{"formula": "Cs3ScSe3", "sg": "C2/m, no. 12", "xc": "r²SCAN", "D_calc [g/cm³]": 3.80, "formation energy ΔE_cp relative to the most competing phases [meV per atom]": -54, "energy of cohesion [eV atom⁻¹]": 3.61}
{"formula": "RbPt2S3", "sg": "R-3m, no. 166", "xc": "r²SCAN", "D_calc [g/cm³]": 6.47, "formation energy ΔE_cp relative to the most competing phases [meV per atom]": -66, "energy of cohesion [eV atom⁻¹]": 4.32}
{"formula": "Dy4TcGa12", "sg": "Im-3m", "xc": "r²SCAN", "D_calc [g/cm³]": 8.38, "formation energy ΔE_cp relative to the most competing phases [meV per atom]": 21, "electronic density of states at the Fermi level N(E_F) [per eV per atom]": 0.53}
{"formula": "AgZn2InO4", "sg": "I-42m, no. 121", "xc": "r²SCAN", "D_calc [g/cm³]": 6.30, "formation energy ΔE_cp relative to the most competing phases [meV per atom]": 156, "energy of cohesion [eV atom⁻¹]": 3.73}
{"formula": "chalcopyrite BeSnP2", "xc": "r2SCAN+rVV10", "D_calc [g/cm³]": 3.99, "formation energy ΔE_cp relative to the most competing phases [meV per atom]": 0, "energy of cohesion [eV atom⁻¹]": 3.91}
{"formula": "Er2CuSb4", "sg": "P-4m2, no. 115", "xc": "r²SCAN", "D_calc [g/cm³]": 8.49, "formation energy ΔE_cp relative to the most competing phases [meV per atom]": 18, "electronic density of states at the Fermi level N(E_F) [per eV per atom]": 0.32}
{"formula": "DyGa", "sg": "Cmcm, no. 63", "xc": "r²SCAN", "D_calc [g/cm³]": 8.16, "formation energy ΔE_cp relative to the most competing phases [meV per atom]": -41, "electronic density of states at the Fermi level N(E_F) [per eV per atom]": 0.55}
{"formula": "Ca3Bi2O", "sg": "Pbam, no. 55", "xc": "r²SCAN", "D_calc [g/cm³]": 5.70, "formation energy ΔE_cp relative to the most competing phases [meV per atom]": 118, "energy of cohesion [eV atom⁻¹]": 3.86, "electronic density of states at the Fermi level N(E_F) [per eV per atom]": 0.25}
{"formula": "Sc4HfN5", "sg": "I4/m, no. 87", "xc": "r²SCAN", "D_calc [g/cm³]": 6.26, "formation energy ΔE_cp relative to the most competing phases [meV per atom]": -1, "energy of cohesion [eV atom⁻¹]": 6.84, "electronic density of states at the Fermi level N(E_F) [per eV per atom]": 0.14}
{"formula": "LaScPt", "sg": "P4/nmm", "xc": "r2SCAN+rVV10", "D_calc [g/cm³]": 8.53, "formation energy ΔE_cp relative to the most competing phases [meV per atom]": -4, "energy of cohesion [eV atom⁻¹]": 5.81, "electronic density of states at the Fermi level N(E_F) [per eV per atom]": 1.04}
{"formula": "LiReO3", "sg": "R3c, no. 161", "xc": "r2SCAN+rVV10", "D_calc [g/cm³]": 8.08, "formation energy ΔE_cp relative to the most competing phases [meV per atom]": 51, "energy of cohesion [eV atom⁻¹]": 5.53, "electronic density of states at the Fermi level N(E_F) [per eV per atom]": 0.41}
{"formula": "AgS2", "sg": "Pa-3, no. 205", "xc": "r²SCAN", "D_calc [g/cm³]": 4.80, "formation energy ΔE_cp relative to the most competing phases [meV per atom]": -18, "energy of cohesion [eV atom⁻¹]": 3.01, "electronic density of states at the Fermi level N(E_F) [per eV per atom]": 0.44}